Simulation summary

- Si<sub>2</sub>N<sub>2</sub>O (space group Cmc2<sub>1</sub>, No. 36), N<sub>O</sub>–N<sub>O</sub> pair, charge +1, spin 1/2, about Cs symmetry, nucleus: N with 3 Si at 1.71 to 1.74 Å, 3.66 Å from the atom with the most spin, mean of 2 alike: HSE06 hybrid DFT isotropic ¹⁴N hfcc 3.06 MHz, dipolar hyperfine coupling T of ¹⁴N (A∥ = A<sub>iso</sub> + 2T) 0.64 MHz, e²Qq/h (¹⁴N) -2.18 MHz, EFG asymmetry parameter η 0.20, Voronoi atomic spin population ρ 0.010 electrons, atomic s spin population ρ<sub>s</sub> (PAW sphere) 0.001 electrons
- short-circuited Ru(0001)/Pca2_1-HfO<sub>2</sub>(111)/Ru(0001) heterostructure, 6 cation planes thick, hcp Ru strained to fit the film, abrupt single-domain model, polarization counted from cubic fluorite, polarized from bottom to top, with one O vacancy just under cation plane 3 from the bottom (by its place in the cubic fluorite), on a site that is threefold in the bulk, one per 45 Å², neutral cell: PBEsol on r2SCAN+rVV10 geometries (remark: not checked against measurements) vacancy formation energy E<sub>f</sub> (O<sub>2</sub> reference at 0 K, no correction) 6.27 eV
- NbB<sub>2</sub> (space group P6/mmm, No. 191), Si hopping between interstitial positions: optB86b-vdW on r2SCAN geometries (remark: not checked against measurements) activation energy for migration within the (001) plane 3.36 eV, upper-bound activation energy for migration in three dimensions 3.36 eV, dissolution energy of Si at the rate-limiting saddle point (reference: bulk silicon) 10.91 eV, energy of the true interstitial relative to the lowest-energy configuration, in which it occupies a host site 2.88 eV, migration barrier for purely interstitial diffusion, without occupying a host lattice site 0.49 eV
- Ir (space group Fm-3m, No. 225), Sb randomly substituted for Ir, c = 2.9/100 per lattice site, no phonons, direction-averaged: PBEsol + Kubo-Greenwood residual electrical resistivity 13.3 μΩ-cm, residual resistivity per unit defect concentration 4.6 μΩ cm per % of sites
- reactant complex of the gas-phase oxidative addition Rh(Me-amd)(CO) + PH<sub>3</sub> → RhH(Me-amd)(PH<sub>2</sub>)(CO) (Me-amd = N,N'-dimethylacetamidinate), singlet; Me-amd: N,N'-dimethylacetamidinate: ωB97X-D3(BJ) relative entropy at 298 K and 1 bar (vs. separated reactants) -155.1 J/(mol K), net Hirshfeld charge on the first reactant moiety -0.14 e
- cubic BAs, Cr<sub>B</sub>, net spin moment: 3 μB for charge 0, 4 μB for charge -1: HSE06 hybrid DFT (remark: such energies were too low in their lab check) vertical photoluminescence energy for electron capture at charge 0 0.54 eV, vertical photoionisation energy for electron release from charge state -1 0.87 eV, vertical emission energy for radiative hole capture at charge state -1 0.95 eV, vertical photoionization energy for hole emission from charge state 0 1.28 eV
- amorphous In-Zn oxide (In:Zn = 1:2), Zn atom (bonded to 4 O at 1.90 to 2.20 Å), defect-free, quenched sample 3: LAK on r2SCAN geometries (remark: such values missed their lab check; a learned potential made the glass) QCC C_Q for Zn-67 -26.5 MHz
- the reaction Ru(dmpd)2* + O* → Ru(dmpd)* + CH3C(CH2)CHC(CH2)(CH3)O* on Ru(10-15) precovered with 5.9 O per nm², 1.69 nm² cell, dmpd: 2,4-dimethylpentadienyl: RPBE//rev-vdW-DF2 (remark: the layer rearranges into a higher form than its reference, and a lower one may exist; the search may have missed a lower arrangement of the layer; DFT didn't follow the whole path) reaction barrier referenced to the separately adsorbed reactants 0.87 eV